formula, case, functional, remark, result
the aqueous cleavage of the Si-O bond of Si(OH)3-OSiH3 (a cluster model of SiO2) by acid hydrolysis with H3O⁺, "3 further explicit waters, etchant at 1 mol/L, associative path", r²SCAN-D4/SMD//B3LYP-D4, "this method missed its lab check; probably too high, as the hydronium must stay beside the bond", "overall free-energy barrier ΔG‡ (25 °C, largest climb from the reactants or any earlier minimum) 81.3 kJ mol⁻¹; log10 of the pseudo-first-order Eyring rate constant per bond in s⁻¹ at 25 °C and 1 mol/L etchant -1.5"
Si-N bond breaking by H2O in the water-solvated Si(NH2)3-NHBH2 cluster model of SiBN, "associative pathway in pure water, 3 extra explicit H2O", LC-ωPBE-D3(BJ)/SMD//B3LYP-D4, "this method missed its lab check; probably overstates the barrier, as another protonated group would leave first; ωB97M-V's Si-N barriers are far below those from measured etch rates", "Gibbs free energy barrier at 25 °C (largest rise from the reactants or any preceding minimum, including off-path minima) 102.7 kJ mol⁻¹; log10 of the Eyring rate constant per bond (s⁻¹) in pure water at 25 °C -5.2"
the aqueous cleavage of the Si-N bond of Si(NH2)3-N(CH3)2 (a cluster model of SiCN) by HF2⁻, "3 further explicit waters, etchant at 1 mol/L, associative path", ωB97M-V/C-PCM//B3LYP-D4, this method missed its lab check; ωB97M-V's Si-N barriers are far below those from measured etch rates, "overall free-energy barrier ΔG‡ (25 °C, largest climb from the reactants or any earlier minimum) 41.6 kJ mol⁻¹; log10 of the pseudo-first-order Eyring rate constant per bond in s⁻¹ at 25 °C and 1 mol/L etchant 5.5"
the aqueous cleavage of the Si-Si bond of SiH2-SiH2 in the ring SiH2(SiH2)3 (a cluster model of amorphous silicon) by HF, "3 further explicit waters, etchant at 1 mol/L, associative path", DLPNO-CCSD(T)/CBS//B3LYP-D4 plus ωB97M-V/SMD solvation, this method missed its lab check, "overall free-energy barrier ΔG‡ (25 °C, largest climb from the reactants or any earlier minimum) 86.9 kJ mol⁻¹; log10 of the pseudo-first-order Eyring rate constant per bond in s⁻¹ at 25 °C and 1 mol/L etchant -2.4"
Si–N bond cleavage by HF together with H3O⁺ in the silicon nitride cluster model Si(NH2)F2-N(SiH3)2 in aqueous solution, "1 M pre-complexed etchant, +3 explicit H2O, associative route", ωB97M-V/C-PCM//B3LYP-D4, "this method missed its lab check; probably overstates the barrier, as another protonated group would leave first; ωB97M-V's Si-N barriers are far below those from measured etch rates", "overall free-energy barrier ΔG‡ (25 °C, largest climb from the reactants or any earlier minimum) 50.4 kJ mol⁻¹; common logarithm of the transition-state theory (TST) rate per bond per second with 1 molar pre-associated etchant at 25 °C 4.0"
the aqueous cleavage of the Si-O bond of Si(OSiH3)(OH)F-OSiH3 (a cluster model of SiO2) by HF, "3 further explicit waters, etchant at 1 mol/L, an alternative to the lowest path found, associative path", DLPNO-CCSD(T)/CBS//B3LYP-D4 plus ωB97M-V/SMD solvation, this method missed its lab check, "overall free-energy barrier ΔG‡ (25 °C, largest climb from the reactants or any earlier minimum) 57.7 kJ mol⁻¹"
Y-O bond breaking by H2O in the water-solvated Y(OH)2(H2O)-OY(OH)2(H2O) cluster model of Y2O3, "hydrolysis in pure water, 3 additional explicit water molecules", ωB97M-V/C-PCM//B3LYP-D4, "this method missed its lab check; rough, as its top isn't a saddle; the metal has fewer neighbors than in many solids, so may react far more easily than its film; the metal may hold too few waters; ωB97M-V's barriers on metals are below measured ones; forms with a further bridge, which can be much lower, were left out", "overall free-energy barrier ΔG‡ (25 °C, largest climb from the reactants or any earlier minimum) 44.2 kJ mol⁻¹; log10 of the Eyring rate constant per bond (s⁻¹) in pure water at 25 °C 5.0"
the aqueous cleavage of the Si-N bond of Si(NHSiH3)F2-NHSiH3 (a cluster model of silicon nitride) by H3PO4, "3 further explicit waters, etchant at 1 mol/L, an alternative to the lowest path found, associative path", LC-ωPBE-D3(BJ)/SMD//B3LYP-D4, this method missed its lab check; ωB97M-V's Si-N barriers are far below those from measured etch rates, "overall free-energy barrier ΔG‡ (25 °C, largest climb from the reactants or any earlier minimum) 35.9 kJ mol⁻¹"
"aqueous cleavage of the Si-O bond of Si(OH)-O at a corner of the cage Si4O6, whose other corners bear H (a cluster model of SiO2) by OH⁻", "3 additional explicit H₂O, etchant at 1 mol L⁻¹, alternative pathway (associative) rather than the lowest found", PBE0-D3(BJ)/SMD//B3LYP-D4, this method missed its lab check, "overall free-energy barrier ΔG‡ (25 °C, largest climb from the reactants or any earlier minimum) 68.3 kJ mol⁻¹"
the aqueous cleavage of the Si-N bond of Si(NH2)3-NH2 (a cluster model of silicon nitride) by H3PO4 with H3O⁺, "3 further explicit waters, etchant at 1 mol/L, its parts already together, associative path", ωB97M-V/SMD//B3LYP-D4, "this method missed its lab check; probably overstates the barrier, as another protonated group would leave first; ωB97M-V's Si-N barriers are far below those from measured etch rates", "Gibbs free energy barrier at 25 °C (largest rise from the reactants or any preceding minimum, including off-path minima) 82.3 kJ mol⁻¹; common logarithm of the transition-state theory (TST) rate per bond per second with 1 molar pre-associated etchant at 25 °C -1.6"
reaction of the OH⁻ anion with TaO(OH)2–OTaO(OH)2 (model compound for Ta2O5) that cleaves the Ta–O linkage in water, "3 extra explicit H2O, [etchant] = 1 M, hydrolysis pathway", ωB97M-V/SMD//B3LYP-D4, "this method missed its lab check; the metal has fewer neighbors than in many solids, so may react far more easily than its film; the metal may hold too few waters; ωB97M-V's barriers on metals are below measured ones; forms with a further bridge, which can be much lower, were left out", "overall free-energy barrier ΔG‡ (25 °C, largest climb from the reactants or any earlier minimum) 76.2 kJ mol⁻¹; log10 of the pseudo-first-order Eyring rate constant per bond in s⁻¹ at 25 °C and 1 mol/L etchant -0.6"
aqueous-phase scission of the yttrium–oxygen bond in YF2(H2O)-OY(OH)2(H2O) (a molecular model for Y2O3) by HF, "3 additional explicit waters, etchant concentration 1 mol L⁻¹, via initial coordination of the entering ligand to the metal, not the lowest route located", PBE0-D3(BJ)/SMD//B3LYP-D4, "this method missed its lab check; the metal has fewer neighbors than in many solids, so may react far more easily than its film; the metal may hold too few waters; ωB97M-V's barriers on metals are below measured ones; forms with a further bridge, which can be much lower, were left out", "overall free-energy barrier ΔG‡ (25 °C, largest climb from the reactants or any earlier minimum) 39.0 kJ mol⁻¹"
"the aqueous cleavage of the Si-C bond of Si(OH)3-CH=CH2 (a cluster model of a low-k film, as made or after a plasma) by OH⁻", "3 further explicit waters, etchant at 1 mol/L, associative path", LC-ωPBE-D3(BJ)/SMD//B3LYP-D4, "this method missed its lab check; B3LYP-D4 and ωB97M-V disagree, so the saddle may be misplaced", "overall free-energy barrier ΔG‡ (25 °C, largest climb from the reactants or any earlier minimum) 119.6 kJ mol⁻¹; log10 of the pseudo-first-order Eyring rate constant per bond in s⁻¹ at 25 °C and 1 mol/L etchant -8.2"
Ga–P oxidation by H2O2(aq) in GaP modeled as the GaCl2(H2O)-PH2 cluster, "stepwise oxidative pathway, 1 M etchant, 3 added explicit waters", PBE0-D3(BJ)/SMD//B3LYP-D4, "this method missed its lab check; B3LYP-D4 and ωB97M-V disagree, so the saddle may be misplaced; the metal has fewer neighbors than in many solids, so may react far more easily than its film; the metal may hold too few waters; ωB97M-V's barriers on metals are below measured ones", "overall free-energy barrier ΔG‡ (25 °C, largest climb from the reactants or any earlier minimum) 80.1 kJ mol⁻¹; log10 of the pseudo-first-order Eyring rate constant per bond in s⁻¹ at 25 °C and 1 mol/L etchant -1.2"
oxidative attack of aqueous ClO⁻ on the Ge–Si bond of the GeH2(SiH3)–SiH3 cluster model of SiGe, "3 additional explicit water molecules, 1 M etchant, single-step oxidation", ωB97M-V/SMD//B3LYP-D4, this method missed its lab check; ωB97M-V's barriers for Ge and SiGe are far above those from measured etch rates, "overall free-energy barrier ΔG‡ (25 °C, largest climb from the reactants or any earlier minimum) 57.2 kJ mol⁻¹; log10 of the pseudo-first-order Eyring rate constant per bond in s⁻¹ at 25 °C and 1 mol/L etchant 2.8; log10 of the dilute-limit bimolecular TST rate constant per bond in M⁻¹ s⁻¹ at 25 °C 2.8"
"Si-Cl cleavage in Si(SiH3)3-Cl by F⁻ (halogen-etched Si cluster model, aqueous)", "2 additional explicit water molecules, 1 M etchant, associative mechanism", ωB97M-V/C-PCM//B3LYP-D4, "this method missed its lab check; rough, as its top isn't a saddle", "overall free-energy barrier ΔG‡ (25 °C, largest climb from the reactants or any earlier minimum) 31.2 kJ mol⁻¹; log10 of the pseudo-first-order Eyring rate constant per bond in s⁻¹ at 25 °C and 1 mol/L etchant 7.3"
cleavage of the Si–N bond of the silicon nitride cluster model SiF3-NHSiH3 by NH3 in aqueous solution, "3 additional explicit water molecules, 1 M etchant, associative mechanism", ωB97M-V/SMD//B3LYP-D4, this method missed its lab check; ωB97M-V's Si-N barriers are far below those from measured etch rates, "overall free-energy barrier ΔG‡ (25 °C, largest climb from the reactants or any earlier minimum) 48.9 kJ mol⁻¹; log10 of the pseudo-first-order Eyring rate constant per bond in s⁻¹ at 25 °C and 1 mol/L etchant 4.2"
Si-H cleavage by NH2O⁻(aq) in Si(SiH3)3-H (cluster model for Si), "3 additional explicit water molecules, 1 M etchant, associative mechanism", ωB97M-V/C-PCM//B3LYP-D4, this method missed its lab check, "overall free-energy barrier ΔG‡ (25 °C, largest climb from the reactants or any earlier minimum) 75.4 kJ mol⁻¹; log10 of the pseudo-first-order Eyring rate constant per bond in s⁻¹ at 25 °C and 1 mol/L etchant -0.4"
aqueous-phase Si–N bond cleavage by H2O in the silicon nitride model cluster Si(OH)3-N(SiH3)2, "associative pathway in pure water, 3 extra explicit H2O", DLPNO-CCSD(T)/CBS//B3LYP-D4 plus ωB97M-V/SMD solvation, this method missed its lab check; ωB97M-V's Si-N barriers are far below those from measured etch rates, "overall free-energy barrier ΔG‡ (25 °C, largest climb from the reactants or any earlier minimum) 115.0 kJ mol⁻¹; log10 of the Eyring rate constant per bond (s⁻¹) in pure water at 25 °C -7.4"
Si-Si scission by NH3(aq) (Si model cluster: Si(SiH3)(OH)2-SiH3), "3 additional explicit H₂O, etchant at 1 mol L⁻¹, alternative pathway (associative) rather than the lowest found", PBE0-D3(BJ)/SMD//B3LYP-D4, this method missed its lab check, "overall free-energy barrier ΔG‡ (25 °C, largest climb from the reactants or any earlier minimum) 91.6 kJ mol⁻¹"
the aqueous cleavage of the Si-O bond of Si(OSiH3)2F-OSiH3 (a cluster model of SiO2) by water (helped by HF), "3 further explicit waters, etchant at 1 mol/L, an alternative to the lowest path found, associative path", ωB97M-V/SMD//B3LYP-D4, this method missed its lab check, "overall free-energy barrier ΔG‡ (25 °C, largest climb from the reactants or any earlier minimum) 69.9 kJ mol⁻¹"
the aqueous cleavage of the Ge-Ge bond of GeF3-GeH3 (a cluster model of germanium) by HF2⁻, "3 further explicit waters, etchant at 1 mol/L, associative path", ωB97M-V/SMD//B3LYP-D4, "this method missed its lab check; B3LYP-D4 and ωB97M-V disagree, so the saddle may be misplaced; ωB97M-V's barriers for Ge and SiGe are far above those from measured etch rates", "overall free-energy barrier ΔG‡ (25 °C, largest climb from the reactants or any earlier minimum) 130.5 kJ mol⁻¹; log10 of the pseudo-first-order Eyring rate constant per bond in s⁻¹ at 25 °C and 1 mol/L etchant -10.1; log10 of the dilute-limit bimolecular TST rate constant per bond in M⁻¹ s⁻¹ at 25 °C -9.8"
Ge–Si oxidation by HOCl(aq) in SiGe modeled as the GeH2(SiH3)-SiH3 cluster, "3 additional explicit water molecules, 1 M etchant, single-step oxidation", ωB97M-V/SMD//B3LYP-D4, this method missed its lab check; ωB97M-V's barriers for Ge and SiGe are far above those from measured etch rates, "overall free-energy barrier ΔG‡ (25 °C, largest climb from the reactants or any earlier minimum) 103.0 kJ mol⁻¹; log10 of the pseudo-first-order Eyring rate constant per bond in s⁻¹ at 25 °C and 1 mol/L etchant -5.3; log10 of the dilute-limit bimolecular TST rate constant per bond in M⁻¹ s⁻¹ at 25 °C -5.3"
hydrolysis of the Si–Br bond in SiH(SiH3)2–Br (a cluster model of halogen-etched silicon) in aqueous solution, "associative pathway in pure water, 3 extra explicit H2O", ωB97M-V/C-PCM//B3LYP-D4, "this method missed its lab check; rough, as its top isn't a saddle", "overall free-energy barrier ΔG‡ (25 °C, largest climb from the reactants or any earlier minimum) 26.8 kJ mol⁻¹; log10 of the Eyring rate constant per bond (s⁻¹) in pure water at 25 °C 8.1"